First-principles data

We ran HSE06 hybrid DFT on BiTlK2Cl6 (space group P2_1/c, no. 14) and found that its calculated energy gap is 3.67 eV.

When Ti4N5 (space group C2/m) is calculated with derived from r2SCAN and from the RPA on formation and cohesion (on PBEsol's orbitals), the random-phase approximation energy of formation relative to the DFT value is 0.24 eV atom⁻¹.

When Y2Ni2In (space group Cmmm) is calculated with r2SCAN meta-GGA, the ρ_calc is 6.70 g/cc, the E_compound − E_competing phases is -37 meV atom⁻¹, the cohesive energy is 4.53 eV atom⁻¹ and the density of states at the Fermi level is 0.53 per eV per atom.

We ran r2SCAN+rVV10, with faces that PET-OMat relaxed and DFT didn't on PbAuCs3Ge3 (space group Pmm2, no. 25) and found that its energy of formation for a particle size of 5 nm, from surface slabs optimised solely by an ML potential is -0.280 eV atom⁻¹.

We ran r2SCAN+rVV10 on PaOF3 (space group Cmcm, no. 63) and found that its ΔE_f is -3.95 eV atom⁻¹.

We ran r2SCAN meta-GGA on Co15Fe2Y2 (space group R-3m, no. 166) and found that its largest local moment is 2.92 μB, its spontaneous magnetization is 1.47 T, its abs(P(E_F)) is 54 % and its magnetic energy difference ΔE = E_other − E_FM (lowest-energy other order) is 137 meV per magnetic atom.

When AgZnVO4 (space group Pc) is calculated with DFT (PBEsol), the cell volume per atom is 15.0 Å3/atom.

We ran r2SCAN meta-GGA on MoCr2Li3O6 (space group C2/m, no. 12) and found that its ρ_calc is 4.85 g/cc, its E_compound − E_competing phases is 66 meV atom⁻¹ and its cohesive energy is 5.12 eV atom⁻¹.

We ran r2SCAN meta-GGA on Na2CdC2O6 (space group R-3, no. 148) and found that its calculated energy gap is 3.77 eV.

Measurements on MgSO4 (orthorhombic) find a density of 2.908 g/cm³ (calculated crystallographic density). Measurements on MgSO4 (phase not stated) find a cohesive energy of 4.668 eV per atom (from formation enthalpy). We ran r2SCAN meta-GGA on MgSO4 (space group Pnma) and found that its ρ_calc is 2.93 g/cc, its E_compound − E_competing phases is 5 meV atom⁻¹ and its cohesive energy is 4.79 eV atom⁻¹.

We ran r2SCAN+rVV10 on Ga27CsGe25Te26 (space group P3, no. 143) and found that its total magnetic moment per atom is 0.00 Bohr magnetons per atom.

When FrRaF3 (space group R-3c) is calculated with r2SCAN+rVV10, the ΔE_f is -3.52 eV atom⁻¹.

When ZnK2O2 (space group Ibam, no. 72) is calculated with r2SCAN+rVV10, the cell volume per atom is 16.4 Å3/atom.

When Ni7In2Si8O26 (space group P1) is calculated with HSE06 hybrid DFT, the ΔE_f is -2.26 eV atom⁻¹.

When ThPd2O6 (space group P-31m, no. 162) is calculated with r2SCAN+rVV10, the ρ_calc is 7.80 g/cc, the E_compound − E_competing phases is 49 meV atom⁻¹ and the cohesive energy is 5.30 eV atom⁻¹.

When Na11Bi9 (space group I4/m) is calculated with r2SCAN meta-GGA, the cell volume per atom is 28.4 Å3/atom.